Computed values

Calculations on hcp CrH with rVV10 yield a spin magnetic moment of Cr of 0.00 Bohr magnetons.
Calculations on YCrO4 (space group I41/amd) with revPBE+D3 (remark: D3 may have made this false) yield a spin magnetic moment of Cr of 0.76 Bohr magnetons.